Simulation summary

crystal, symmetry, theory, remark, result
LaMoB3, P21/m, r²SCAN, -, theoretical electronic band gap 0.00 eV
Y5Cu, C2/m, r²SCAN, -, formation energy from the elements -0.01 eV/atom
(O2)Pd2(HF)2(HF2)F8, P-1, r2SCAN+rVV10, -, saturation magnetization 0.054 T
TlCeGeS4, P-1, r2SCAN+rVV10 shifted to the HSE06 gap, -, absorption threshold for vertical transitions at α = 1 μm⁻¹ 3.01 eV; theoretical onset energy in excess of the band gap Eg 0.18 eV; absorption threshold for vertical transitions at α = 10 μm⁻¹ 4.95 eV; α_direct at λ = 589 nm 0.00 per μm; ideal PCE at 0.5 μm absorber thickness (direct transitions only) 2.7 %
Tl2PbRuF8, P2/m, r²SCAN, -, electron DOS mass mde 15 m_0; NC (300 K) 1.5e+21 per cm³; energy of the next same-spin conduction band above the lowest conduction band 0.00 eV; hole effective mass 3.8 m_0; hole DOS effective mass 9.1 m_0; Nv at room temperature 6.9e+20 per cm³
La3YCu2O8, P4mm, r2SCAN+U, -, electron occupation of the 5d subshell per lanthanum atom 1.2; mean energy of the filled lanthanum 5d states measured from the valence band edge -2.17 eV; electron occupation of the 4f subshell per lanthanum atom 0.2; mean energy of the filled lanthanum 4f states measured from the valence band edge -1.15 eV; electron occupation of the 4d subshell per yttrium atom 1.2; mean energy of the filled yttrium 4d states measured from the valence band edge -2.20 eV
SrNb8O14, Pbam, r²SCAN, -, mean Bader atomic volume of strontium 16.9 Å3; mean Bader atomic volume of niobium 11.1 Å3; mean Bader atomic volume of oxygen 12.7 Å3
Y2NiSn, P21/m, r²SCAN, "metallic, and in good metals electrons carry most of the heat", ratio of bulk modulus to shear modulus 2.11; longitudinal elastic wave velocity (vl) 4.46 km s⁻¹; transverse acoustic velocity 2.41 km s⁻¹; average sound velocity 2.69 km s⁻¹; characteristic Debye temperature Θ 277 K; minimum phonon thermal conductivity 0.62 W/mK
SrMgV(PO4)2, P-1, r2SCAN+U, -, E above hull 18 meV/atom; density 3.74 g/cm3
Ti8In2Sb, C2/m, r²SCAN, -, B0 108 GPa
BiU2N2, I4/mmm, r²SCAN, -, imaginary part of the interband dielectric function at 3 eV 11; imaginary part of the interband dielectric function at 5 eV 7.2
C10H18Cl4CuN4, P-1, r2SCAN+rVV10 shifted to the HSE06 gap, -, theoretical onset energy in excess of the band gap Eg 0.02 eV; absorption threshold for vertical transitions at α = 10 μm⁻¹ 3.74 eV; α_direct at λ = 589 nm 0.00 per μm; ideal PCE at 0.5 μm absorber thickness (direct transitions only) 7.0 %
BaCoRhAs2, I-4m2, r²SCAN, "metallic, and in good metals electrons carry most of the heat", ratio of bulk modulus to shear modulus 2.02; longitudinal elastic wave velocity (vl) 4.09 km s⁻¹; transverse acoustic velocity 2.24 km s⁻¹; average sound velocity 2.49 km s⁻¹; characteristic Debye temperature Θ 269 K; minimum phonon thermal conductivity 0.63 W/mK
C8H8CuF6N4Sb, P-1, r2SCAN+rVV10, -, hole effective mass along the c axis 2.1 m_0
Pr2Ni3Ge5, Ibam, r²SCAN, -, electron occupation of the 5d subshell per praseodymium atom 2.4; mean energy of the filled praseodymium 5d states measured from the Fermi level -3.06 eV; electron occupation of the 3d subshell per nickel atom 8.9; mean energy of the filled nickel 3d states measured from the Fermi level -2.31 eV; electron occupation of the 4s subshell per germanium atom 1.4; mean energy of the filled germanium 4s states measured from the Fermi level -9.10 eV
Y4In5Ga2, P2/m, r²SCAN, -, ratio of absorption cross-section to particle volume for a small sphere suspended in water at wavelengths of 400 to 700 nm 14 μm²/μm³; ratio of absorption cross-section to particle volume for a small sphere suspended in water at wavelengths of 700 to 1350 nm 5.6 μm²/μm³
Mg3Ni2Zn, Fd-3m, r²SCAN, -, mean atoms-in-molecules (AIM) charge on Mg 1.42 e; mean atoms-in-molecules (AIM) charge on Ni -1.92 e; mean atoms-in-molecules (AIM) charge on Zn -0.42 e
BaBiAuTe3, P21/m, r2SCAN+rVV10, -, atomic volume 33.9 Å3/atom
BaSnF6, Fm-3m, r²SCAN, -, r2SCAN band gap before spin-orbit correction 6.82 eV
TaRhIrCu, F-43m, r²SCAN, -, atomic volume 14.3 Å3/atom
CaLa2SbN, P4/mmm, r2SCAN+rVV10, -, shear modulus 42.9 GPa; modulus of elasticity 108 GPa; Poisson's coefficient ν 0.26; density 6.05 g/cm3; bulk modulus under hydrostatic loading 74.9 GPa; AU 0.30
Rh2SnGe, Pmmn, r²SCAN, -, density of states at the Fermi level 0.29 per eV per atom
Ca2InSbN, P4/mmm, r²SCAN, -, B0 62 GPa
C24H22K2O12P4, P-1, r2SCAN+rVV10 shifted to the HSE06 gap, -, index of refraction at 4° to the b-axis for a wavelength of 589 nm 1.65; n(589 nm) at 19° from the a axis 1.80; refractive index at 589 nm at 24° to the c axis 2.11
Ca2Zn3, Immm, r²SCAN, -, Drude plasma energy ħΩ_p 4.88 eV; rms band velocity at the Fermi level 6.20 ×10⁵ m/s; ρ0 × λ 13.8 ×10⁻¹⁶ Ω m²; minimum plasma energy ħω_p 4.11 eV; maximum plasma frequency 5.60 eV; resistivity–mean free path product along the best axis 10.9 ×10⁻¹⁶ Ω m²
Na3Cu2SbO6, C2/m, r²SCAN, -, theoretical rate of change of the minimum vertical gap with the natural logarithm of volume 1.62 eV; d(log moment)/d(log volume) 0.00; bulk modulus under hydrostatic loading 86.7 GPa
MoNi5, P-62m, r²SCAN, -, shear modulus 78.8 GPa; modulus of elasticity 213 GPa; Poisson's coefficient ν 0.35; density 9.64 g/cm3; bulk modulus under hydrostatic loading 241 GPa; AU 0.31
Sr2ScTaO6, P21/c, r²SCAN, -, formation energy from the elements -3.50 eV/atom
Li2PbMoCl8, P-1, r2SCAN+U+rVV10, -, electron DOS mass mde 4.7 m_0; NC (300 K) 2.6e+20 per cm³; energy of the next same-spin conduction band above the lowest conduction band 1.24 eV; hole effective mass 2.0 m_0; hole DOS effective mass 3.6 m_0; Nv at room temperature 1.7e+20 per cm³
gallium antimonate (GaSbO4), P21/c, r²SCAN, -, Sb quadrupolar coupling constant CQ (absolute value) 163 MHz; highest Sb NQR frequency 48.6 MHz
C12H14Cl8N2Sb2, P-1, r2SCAN+rVV10, -, formation energy from the elements -0.36 eV/atom
C13H11NO5S, P-1, r2SCAN+rVV10, -, S quadrupolar coupling constant CQ (absolute value) 33.2 MHz; highest S NQR frequency 19.0 MHz